DFT results

| compound | system | method | remark | quadrupole coupling constant C_Q of ¹¹⁵In [MHz] | electric-field-gradient (EFG) asymmetry η |
|---|---|---|---|---|---|
| InGaZnO$_{4}$ in a low-density amorphous state at 4.75 g/cm³ | In atom (bonded to 5 O at 2.07 to 2.25 Å), pristine, quenched model 7 | DFT (r2SCAN) | such values missed their lab check, which had only other elements; a learned potential made the glass | -266 | 0.26 |
| a-In$_{2}$O$_{3}$ | In atom (neighbours O at 2.02, 2.10, 2.14 and 2.22 Å; H at 1.82 Å; nearest metal In at 3.23 Å; 1.82 Å from the defect) at interstitial H (charge -1; as H on metal; nearest metals In at 1.8 Å, In at 1.9 Å, In at 3.2 Å, In at 3.3 Å and In at 3.4 Å) | HSE06 on r2SCAN geometries | such values missed their lab check, which had only other elements; a learned potential made the glass; usually not the lowest form at this charge; includes a lasting rearrangement of the glass | 294 | 0.32 |